| Compound | Space group | System | Theory | Remark | Ca–C interatomic distance (3 closest C neighbours) [angstrom] | Ca–C stretching force constant for the 3 nearest C neighbors [eV/Å²] | Separation between calcium and its 4th closest neighboring carbon atom [angstrom] | k_stretch(Ca–C) for the 4th nearest C [eV/Å²] |
|---|---|---|---|---|---|---|---|---|
| 4H-silicon carbide | P63mc, #186 | Ca_Si center, 4H polytype, quasicubic silicon site, -2 charge state | PBEsol | from a small supercell, whose images affect the defect strongly | 2.20 | 10.0 | 2.24 | 8.6 |